DFT results

1. Na2PtO2 (space group Immm), positive charge carriers (holes): r2SCAN+SOC S (900 K, doping 1e+18 cm⁻³) 876 μV/K, S (900 K, doping 1e+19 cm⁻³) 677 μV/K, S (900 K, doping 1e+20 cm⁻³) 479 μV/K, S (900 K, doping 1e+21 cm⁻³) 280 μV/K
2. CuV2S4 (space group Fd-3m), XPS Cu 2p signal, reference: copper, in space group 225: r²SCAN Fermi-level-referenced binding energy (BE) 932.11 eV, core-level binding energy shift -0.59 eV, core-level binding energy shift due to initial-state effects -0.52 eV, core-hole screening contribution to the binding energy shift -0.06 eV
3. Ca3NbO6 (space group R-3): r²SCAN (remark: has imaginary modes; may be too low, without LO-TO splitting) phonon cutoff frequency 721 cm⁻¹
4. Mg3MoN4 (space group Pmn21), at 600 K: r²SCAN phonon thermal conductivity 18 W m-1 K-1, lattice thermal conductivity without isotope scattering 19 W m-1 K-1, lattice thermal conductivity at a crystallite size of 100 nm 11 W m-1 K-1, lattice thermal diffusivity 6.1 mm²/s, volumetric specific heat at constant volume 2.93 MJ/(m³ K), anharmonic phonon linewidth as a percentage of phonon frequency (weighted by heat capacity) 1.6
5. CaAu2F8 (space group P4/mcc): r²SCAN (remark: without LO-TO splitting) top zone-centre optical mode 644 cm⁻¹
6. wurtzite-stannite CZGS: r2SCAN+SOC (remark: The undoped crystal's own electrons and holes change the coefficient by 10 μV/K or more up to 10¹⁸ per cm³ at 900 K, and the second set's often at heavier doping and lower temperature too. Those values hang on the gap, and on giving electrons and holes the same relaxation time. r2SCAN usually makes a gap too narrow. HSE06 gives these bands a gap of 1.77 eV) intrinsic S at 600 K -505 μV/K, intrinsic S at 900 K -330 μV/K
7. Pr2SnS5 (space group Pbam), at 300 K: r²SCAN frequency below which phonons contribute 50% of κ_L in 100 nm grains 70 cm⁻¹, frequency below which phonons contribute 90% of κ_L in 100 nm grains 162 cm⁻¹
8. RbAuBr3 (space group C2/m), electrons: HSE06+SOC S (300 K, doping 1e+18 cm⁻³) -456 μV/K, S (300 K, doping 1e+19 cm⁻³) -258 μV/K, S (300 K, doping 1e+20 cm⁻³) -71 μV/K, S (300 K, doping 1e+21 cm⁻³) -22 μV/K
9. Pr2NiO4 (space group I4/mmm): r2SCAN+U Ni–O nearest-neighbor distance 1.92 Å, Pr–O nearest-neighbor distance 2.34 Å
10. NaVS2 (space group R3m): r²SCAN one-dimensional rms displacement of Na atoms at 0 K 0.069 Å, one-dimensional rms displacement of V atoms at 0 K 0.047 Å, one-dimensional rms displacement of S atoms at 0 K 0.051 Å
11. HfFeRhAl (space group F-43m): r²SCAN (remark: may be too low, without LO-TO splitting) phonon cutoff frequency 348 cm⁻¹
12. YNiAl3 (space group Pnma): r²SCAN plasma frequency 3.6 eV, root-mean-square Fermi velocity 0.50 ×10⁶ m/s, logarithmic average phonon frequency ω_log 21 meV, ħω̄_2 24 meV, product λ⟨ω²⟩ of electron-phonon coupling strength and mean-square phonon energy 160 meV², phonon energy at 50% of the integrated e-ph coupling strength λ 22 meV
13. fcc copper, at 600 K: r²SCAN Λ_median of heat-carrying phonons 4.0 nm, median v_g (heat carriers) 2.5 km/s, κ-weighted median phonon relaxation time 1.4 ps
14. MnCoGe (space group Pnma), Mn 2p core level, reference: ferromagnetic MnP, in space group 62: r²SCAN Fermi-level-referenced binding energy (BE) 638.88 eV, core-level binding energy shift 0.18 eV, core-level binding energy shift due to initial-state effects -0.43 eV, core-hole screening contribution to the binding energy shift 0.60 eV
15. BaTl2 (space group P63/mmc): r²SCAN plasma frequency 1.8 eV, root-mean-square Fermi velocity 0.64 ×10⁶ m/s, density of states at the Fermi level for both spins 0.10 per eV per atom, EPC constant λ 0.10, electron–phonon transport coupling constant λ_tr 0.10, phonon energy at 50% of the integrated transport EPC strength λ_tr 8.0 meV
16. BaCu2Te2 (space group Pnma): r2SCAN+rVV10 and r2SCAN electron polaron coupling constant α 0.847, electron polaron binding energy 14 meV, electron polaron mass 0.68 m0, Fröhlich coupling constant α for holes 0.699, E_b (hole polaron) 11 meV, polaron-renormalised hole mass 0.44 m0
17. barium superoxide (space group P21/c): r²SCAN average phonon frequency of the Ba atoms 94 cm⁻¹, average phonon frequency of the O atoms 339 cm⁻¹
18. 2H-tungsten telluride, positive charge carriers (holes): r2SCAN+SOC (remark: The undoped crystal's own electrons and holes change the coefficient by 10 μV/K or more up to 10¹⁹ per cm³ at 900 K, and the second set's often at heavier doping and lower temperature too. Those values hang on the gap, and on giving electrons and holes the same relaxation time. r2SCAN usually makes a gap too narrow. HSE06 gives these bands a gap of 0.98 eV) S (300 K, doping 1e+18 cm⁻³) 486 μV/K, S (300 K, doping 1e+19 cm⁻³) 291 μV/K, S (300 K, doping 1e+20 cm⁻³) 122 μV/K, S (300 K, doping 1e+21 cm⁻³) 34 μV/K
19. BiGaAl2S6 (space group C2/c), at 300 K: r2SCAN+rVV10 force from third-order IFCs as % of that from second-order IFCs at classical thermal displacements 18, 100 × τ_4ph⁻¹/τ_total⁻¹ for heat-carrying modes 11, coherence contribution to lattice thermal conductivity in percent 13
20. BiGa2S4 (space group P4/nnc), holes: HSE06+SOC S (300 K, doping 1e+18 cm⁻³) 645 μV/K, S (300 K, doping 1e+19 cm⁻³) 447 μV/K, S (300 K, doping 1e+20 cm⁻³) 253 μV/K, S (300 K, doping 1e+21 cm⁻³) 90 μV/K
21. SnV3O8 (space group Cm): r2SCAN+U formation energy relative to the convex hull 75 meV/atom, density 4.54 g/cm³, E_form (SOC) -2.263 eV atom⁻¹
22. BaCuP (space group P63/mmc): r2SCAN+SOC (remark: The undoped crystal's own electrons and holes change the coefficient by 10 μV/K or more up to 10²⁰ per cm³ at 300 K, up to 10²¹ at 600 K and up to 10²¹ at 900 K, and the second set's often at heavier doping and lower temperature too. Those values, of which some even have their sign reversed, hang on the overlap, and on giving electrons and holes the same relaxation time. r2SCAN can close a real gap. HSE06 gives these bands no gap) relaxation-time-normalized electrical conductivity of the undoped crystal at 300 K 39 ×10¹⁸ per Ω m s, relaxation-time-normalized electrical conductivity of the undoped crystal at 600 K 41 ×10¹⁸ per Ω m s, relaxation-time-normalized electrical conductivity of the undoped crystal at 900 K 45 ×10¹⁸ per Ω m s
23. InHf2(PO4)3 (space group R-3c): r²SCAN specific heat c_v at 298 K 0.399 J/g·K
24. ZnMnGa4Se8 (space group C2): r2SCAN+rVV10 specific heat c_v at 298 K 0.319 J/g·K